[PBEsol] ScTi2Co3 (space group P4/mmm): density of states within about 0.4 eV of the Fermi level = 0.981 states/eV per atom, spin polarisation near the Fermi level = 0.08 %, largest spin moment on one atom = 0.255 μB